[DFT-r2SCAN] am-InGaZnO4, O atom (neighbours Ga at 1.84 Å (which has 3 O), Ga at 1.84 Å (4 O), In at 2.27 Å (5 O); 2.92 Å from the defect) at an O vacancy (charge +1; the missing O was bonded to 1 In, 2 Ga and 1 Zn; nearest metals Ga at 2.0 Å, In at 2.4 Å, Ga at 2.5 Å, Ga at 2.8 Å and Zn at 2.9 Å) (remark: a learned potential made the glass; it may ionize in a larger cell; this form is never the stable one in HSE06): atomic s spin population ρ_s in the PAW sphere = 0.007 electrons, p component of the local spin magnetization in the PAW sphere = 0.047 electrons
[LAK on r²SCAN geometries] a-In–Ga–Zn–O with cation ratio In:Ga:Zn = 1:3:6, O atom (neighbours Zn at 1.96 Å (which has 4 O), Zn at 1.97 Å (4 O), Zn at 1.98 Å (4 O), Zn at 2.10 Å (4 O); 2.47 Å from the defect) at interstitial H (charge 0; as H on metal; nearest metals Zn at 1.7 Å, In at 2.3 Å, Zn at 2.5 Å, Ga at 2.6 Å and Ga at 3.2 Å) (remark: a learned potential made the glass; the structure isn't a minimum in HSE06; this form is never the stable one in HSE06): atomic s spin population ρ_s in the PAW sphere = 0.004 electrons, p component of the local spin magnetization in the PAW sphere = 0.073 electrons
[DFT-r2SCAN] a-In–Ga–Zn–O with cation ratio In:Ga:Zn = 1:2:1, Zn atom (neighbours O at 1.90, 1.96, 2.07 and 2.34 Å; nearest metal Ga at 3.04 Å; 2.32 Å from the defect) at an O vacancy (charge +1; the missing O was bonded to 1 In, 2 Ga and 1 Zn; nearest metals Ga at 1.8 Å, Zn at 2.3 Å, Ga at 2.4 Å, In at 2.5 Å and Ga at 3.6 Å) (remark: a learned potential made the glass; this form is never the stable one in HSE06): atomic s spin population ρ_s in the PAW sphere = 0.005 electrons, p component of the local spin magnetization in the PAW sphere = 0.008 electrons, local d spin magnetization in the PAW sphere = 0.006 electrons
[HSE06 on r²SCAN geometries] amorphous In-Ga-Zn oxide (In:Ga:Zn = 4:1:1), O atom (neighbours Ga at 1.84 Å (which has 3 O), Zn at 2.00 Å (4 O), Zn at 2.03 Å (4 O), Zn at 2.20 Å (4 O); 2.6 Å from the defect) at an O vacancy (charge +1; the missing O was bonded to 1 In, 1 Ga and 2 Zn; nearest metals Ga at 1.7 Å, Zn at 2.3 Å, In at 2.4 Å, Zn at 2.5 Å and Zn at 3.3 Å) (remark: a learned potential made the glass; it may ionize in a larger cell; this form is never the stable one in HSE06): atomic s spin population ρ_s in the PAW sphere = 0.006 electrons, p component of the local spin magnetization in the PAW sphere = 0.045 electrons
[DFT-r2SCAN] am-Ga2O3, Ga atom (neighbours O at 1.81, 1.83, 1.90 and 1.90 Å; nearest metal Ga at 3.02 Å; 4.14 Å from the defect) at interstitial H (charge 0; as H on metal; nearest metals Ga at 1.8 Å, Ga at 1.9 Å, Ga at 2.4 Å, Ga at 2.9 Å and Ga at 3.0 Å) (remark: a learned potential made the glass; the structure isn't a minimum in HSE06; this form is never the stable one in HSE06): atomic s spin population ρ_s in the PAW sphere = 0.002 electrons, p component of the local spin magnetization in the PAW sphere = 0.003 electrons, local d spin magnetization in the PAW sphere = 0.002 electrons
[HSE06 on r²SCAN geometries] amorphous In-Zn-O with In:Zn = 1:2, H atom (neighbours Zn at 1.76 Å (which has 4 O), Zn at 1.77 Å (5 O); nearest O at 2.29 and 2.39 Å) with the most spin in its sphere at an O vacancy holding two H (charge +1; as two H on metals; the missing O was bonded to 2 In and 2 Zn; nearest metals Zn at 1.9 Å, In at 2.1 Å, In at 2.3 Å, Zn at 3.0 Å and Zn at 3.4 Å) (remark: a learned potential made the glass; this form is never the stable one in HSE06): atomic s spin population ρ_s in the PAW sphere = 0.231 electrons
[LAK on r²SCAN geometries] amorphous Ga-Zn-O with Ga:Zn = 5:1, H atom (neighbours Zn at 1.93 Å (which has 4 O), Ga at 2.16 Å (4 O); nearest O at 2.29 and 2.40 Å) with the most spin in its sphere at interstitial H (charge 0; as H on metal; nearest metals Zn at 1.9 Å, Ga at 2.2 Å, Ga at 2.8 Å, Ga at 2.9 Å and Ga at 3.0 Å) (remark: a learned potential made the glass; this form is never the stable one in HSE06): atomic s spin population ρ_s in the PAW sphere = 0.309 electrons
[DFT-r2SCAN] amorphous Ga-Zn oxide (Ga:Zn = 1:1), O atom (neighbours Ga at 1.83 Å (which has 3 O), Zn at 1.94 Å (4 O), Zn at 1.98 Å (4 O); 2.82 Å from the defect) at an O vacancy holding one H (charge 0; as H on metal; the missing O was bonded to 2 Ga and 1 Zn; nearest metals Zn at 1.8 Å, Ga at 1.9 Å, Ga at 2.1 Å, Zn at 3.4 Å and Ga at 3.5 Å) (remark: a learned potential made the glass; this form is never the stable one in HSE06): atomic s spin population ρ_s in the PAW sphere = 0.004 electrons, p component of the local spin magnetization in the PAW sphere = 0.053 electrons
[HSE06 on r²SCAN geometries] a-In–Ga–Zn–O with cation ratio In:Ga:Zn = 1:4:1, In atom (neighbours O at 2.10, 2.18, 2.32 and 2.35 Å; H at 2.04 Å; nearest metal Ga at 2.95 Å; 1.84 Å from the defect) at an O vacancy holding one H (charge 0; as H on metal; the missing O was bonded to 1 In, 1 Ga and 1 Zn; nearest metals Ga at 1.7 Å, In at 1.8 Å, Zn at 2.1 Å, Ga at 3.5 Å and Zn at 3.6 Å) (remark: a learned potential made the glass; it may ionize in a larger cell; this form is never the stable one in HSE06): atomic s spin population ρ_s in the PAW sphere = 0.066 electrons, p component of the local spin magnetization in the PAW sphere = 0.043 electrons, local d spin magnetization in the PAW sphere = 0.010 electrons
[HSE06 on r²SCAN geometries] a-In–Ga–Zn–O with cation ratio In:Ga:Zn = 1:3:2, In atom (neighbours O at 2.10, 2.13, 2.19, 2.27 and 2.45 Å; H at 1.99 Å; nearest metal Ga at 3.00 Å; 1.99 Å from the defect) at an O vacancy holding one H (charge 0; as H on metal; the missing O was bonded to 1 In and 2 Ga; nearest metals Ga at 1.6 Å, Ga at 1.9 Å, In at 2.5 Å, Zn at 3.3 Å and In at 3.5 Å) (remark: a learned potential made the glass; it may ionize in a larger cell; this form is never the stable one in HSE06): atomic s spin population ρ_s in the PAW sphere = 0.028 electrons, p component of the local spin magnetization in the PAW sphere = 0.029 electrons, local d spin magnetization in the PAW sphere = 0.008 electrons
[LAK on r²SCAN geometries] amorphous Ga-Zn-O with Ga:Zn = 1:5, O atom (neighbours Ga at 1.98 Å (which has 5 O), Zn at 1.99 Å (4 O), Zn at 2.03 Å (5 O), Zn at 2.04 Å (5 O); 2.45 Å from the defect) at interstitial H (charge 0; as H on metal; nearest metals Zn at 1.7 Å, Zn at 1.8 Å, Zn at 3.0 Å, Zn at 3.1 Å and Zn at 3.3 Å) (remark: a learned potential made the glass; this form is never the stable one in HSE06): atomic s spin population ρ_s in the PAW sphere = 0.004 electrons, p component of the local spin magnetization in the PAW sphere = 0.099 electrons
[LAK on r²SCAN geometries] amorphous In-Zn-O with In:Zn = 1:5, In atom (neighbours O at 2.15, 2.16, 2.22 and 2.23 Å; nearest metal Zn at 2.93 Å; 1.97 Å from the defect) with the most spin in its sphere at an O vacancy (charge +1; the missing O was bonded to 3 In; nearest metals In at 2.0 Å, In at 2.0 Å, In at 2.2 Å, Zn at 3.2 Å and Zn at 3.2 Å) (remark: a learned potential made the glass; it may ionize in a larger cell; this form is never the stable one in HSE06): atomic s spin population ρ_s in the PAW sphere = 0.081 electrons, p component of the local spin magnetization in the PAW sphere = 0.061 electrons, local d spin magnetization in the PAW sphere = 0.003 electrons
[LAK on r²SCAN geometries] a-In–Ga–Zn–O with cation ratio In:Ga:Zn = 5:1:6, In atom (neighbours O at 2.04, 2.10, 2.13, 2.15 and 2.28 Å; nearest metal Zn at 2.91 Å; 2.52 Å from the defect) at interstitial H (charge 0; as H on metal; nearest metals Zn at 1.7 Å, In at 2.5 Å, Zn at 3.1 Å, In at 3.1 Å and In at 3.3 Å) (remark: a learned potential made the glass; the structure isn't a minimum in HSE06; this form is never the stable one in HSE06): atomic s spin population ρ_s in the PAW sphere = -0.004 electrons, p component of the local spin magnetization in the PAW sphere = 0.001 electrons, local d spin magnetization in the PAW sphere = 0.005 electrons
[HSE06 on r²SCAN geometries] amorphous In-Zn-O with In:Zn = 2:1, In atom (neighbours O at 2.11, 2.14 and 2.19 Å; H at 1.91 Å; nearest metal Zn at 3.06 Å; 1.91 Å from the defect) with the most spin in its sphere at an O vacancy holding one H (charge 0; as H on metal; the missing O was bonded to 3 In; nearest metals In at 2.0 Å, In at 2.0 Å, In at 2.7 Å, In at 3.4 Å and In at 3.5 Å) (remark: a learned potential made the glass; it may ionize in a larger cell; this form is never the stable one in HSE06): atomic s spin population ρ_s in the PAW sphere = 0.093 electrons, p component of the local spin magnetization in the PAW sphere = 0.085 electrons, local d spin magnetization in the PAW sphere = 0.004 electrons
[HSE06 on r²SCAN geometries] a-In–Ga–Zn–O with cation ratio In:Ga:Zn = 10:1:1, In atom (neighbours O at 2.01, 2.11, 2.11 and 2.19 Å; nearest metal In at 3.05 Å; 2.18 Å from the defect) with the most spin in its sphere at an O vacancy (charge +1; the missing O was bonded to 4 In; nearest metals In at 2.2 Å, In at 2.2 Å, In at 2.3 Å, In at 2.3 Å and In at 3.4 Å) (remark: a learned potential made the glass; it may ionize in a larger cell; this form is never the stable one in HSE06): atomic s spin population ρ_s in the PAW sphere = 0.057 electrons, p component of the local spin magnetization in the PAW sphere = 0.042 electrons, local d spin magnetization in the PAW sphere = 0.007 electrons
[HSE06 on r²SCAN geometries] amorphous In-Zn oxide (In:Zn = 1:3), H atom (neighbours Zn at 1.70 Å (which has 2 O), Zn at 1.71 Å (3 O); nearest O at 2.91 and 2.93 Å) at an O vacancy holding two H (charge +1; as two H on metals; the missing O was bonded to 4 Zn; nearest metals Zn at 1.7 Å, Zn at 2.0 Å, Zn at 2.5 Å, Zn at 3.2 Å and Zn at 3.5 Å) (remark: a learned potential made the glass; the structure isn't a minimum in HSE06; this form is never the stable one in HSE06): atomic s spin population ρ_s in the PAW sphere = 0.008 electrons
[LAK on r²SCAN geometries] a-In–Ga–Zn–O with cation ratio In:Ga:Zn = 3:1:2, O atom (neighbours Ga at 1.80 Å (which has 4 O), Zn at 1.89 Å (3 O), Zn at 2.05 Å (4 O); 2.66 Å from the defect) at an O vacancy holding two H (charge +1; as two H on metals; the missing O was bonded to 2 In, 1 Ga and 1 Zn; nearest metals In at 2.1 Å, In at 2.1 Å, Ga at 2.3 Å, Zn at 2.8 Å and Ga at 3.3 Å) (remark: a learned potential made the glass; this form is never the stable one in HSE06): atomic s spin population ρ_s in the PAW sphere = 0.003 electrons, p component of the local spin magnetization in the PAW sphere = 0.093 electrons
[HSE06 on r²SCAN geometries] amorphous In-Ga-O with In:Ga = 1:5, Ga atom (neighbours O at 1.82, 1.85, 1.86 and 1.89 Å; nearest metal Ga at 3.09 Å; 4.36 Å from the defect) at an O vacancy (charge +1; the missing O was bonded to 3 Ga; nearest metals Ga at 1.8 Å, Ga at 2.2 Å, Ga at 2.2 Å, Ga at 2.7 Å and Ga at 3.4 Å) (remark: a learned potential made the glass; this form is never the stable one in HSE06): atomic s spin population ρ_s in the PAW sphere = 0.005 electrons, p component of the local spin magnetization in the PAW sphere = 0.004 electrons, local d spin magnetization in the PAW sphere = 0.001 electrons
[HSE06 on r²SCAN geometries] a-In–Ga–Zn–O with cation ratio In:Ga:Zn = 1:1:2, O atom (neighbours Zn at 1.95 Å (which has 3 O), Zn at 1.98 Å (3 O), In at 2.18 Å (6 O), In at 2.23 Å (5 O); 2.84 Å from the defect) at an O vacancy (charge +1; the missing O was bonded to 1 In, 1 Ga and 2 Zn; nearest metals Zn at 1.9 Å, Zn at 1.9 Å, In at 2.2 Å, Ga at 2.9 Å and Ga at 3.6 Å) (remark: a learned potential made the glass; it may ionize in a larger cell; this form is never the stable one in HSE06): atomic s spin population ρ_s in the PAW sphere = 0.007 electrons, p component of the local spin magnetization in the PAW sphere = 0.049 electrons
[HSE06 on r²SCAN geometries] amorphous In2O3, In atom (neighbours O at 2.05, 2.13, 2.13, 2.28 and 2.28 Å; nearest metal In at 3.21 Å; 5.41 Å from the defect) at an O vacancy (charge +1; the missing O was bonded to 3 In; nearest metals In at 1.9 Å, In at 2.0 Å, In at 2.9 Å, In at 3.6 Å and In at 3.7 Å) (remark: a learned potential made the glass; it may ionize in a larger cell; this form is never the stable one in HSE06): atomic s spin population ρ_s in the PAW sphere = 0.003 electrons, p component of the local spin magnetization in the PAW sphere = 0.001 electrons, local d spin magnetization in the PAW sphere = 0.000 electrons
[HSE06 on r²SCAN geometries] amorphous Ga-Zn-O with Ga:Zn = 2:1, Ga atom (neighbours O at 1.79, 1.82 and 1.83 Å; nearest metal Ga at 2.87 Å; 2.15 Å from the defect) at an O vacancy holding one H (charge 0; as H on metal; the missing O was bonded to 2 Ga and 1 Zn; nearest metals Zn at 1.6 Å, Ga at 1.9 Å, Ga at 2.2 Å, Zn at 3.3 Å and Zn at 3.6 Å) (remark: a learned potential made the glass; this form is never the stable one in HSE06): atomic s spin population ρ_s in the PAW sphere = 0.021 electrons, p component of the local spin magnetization in the PAW sphere = 0.062 electrons, local d spin magnetization in the PAW sphere = 0.020 electrons
[HSE06 on r²SCAN geometries] amorphous In-Ga-Zn oxide (In:Ga:Zn = 2:3:1), O atom (neighbours Zn at 1.97 Å (which has 4 O), In at 2.13 Å (5 O), In at 2.25 Å (6 O), In at 2.49 Å (4 O); 2.1 Å from the defect) at an O vacancy (charge +1; the missing O was bonded to 2 In and 1 Ga; nearest metals In at 1.7 Å, Ga at 1.8 Å, In at 2.5 Å, Ga at 2.9 Å and Zn at 3.0 Å) (remark: a learned potential made the glass; this form is never the stable one in HSE06): atomic s spin population ρ_s in the PAW sphere = 0.010 electrons, p component of the local spin magnetization in the PAW sphere = 0.067 electrons
[LAK on r²SCAN geometries] amorphous In-Ga oxide (In:Ga = 1:1), In atom (neighbours O at 2.07, 2.15, 2.16 and 2.44 Å; nearest metal Ga at 3.32 Å; 2.15 Å from the defect) with the most spin in its sphere at an O vacancy (charge +1; the missing O was bonded to 2 In and 1 Ga; nearest metals In at 2.1 Å, In at 2.3 Å, Ga at 3.3 Å, In at 3.4 Å and In at 3.6 Å) (remark: a learned potential made the glass; it may ionize in a larger cell; this form is never the stable one in HSE06): atomic s spin population ρ_s in the PAW sphere = 0.159 electrons, p component of the local spin magnetization in the PAW sphere = 0.067 electrons, local d spin magnetization in the PAW sphere = -0.006 electrons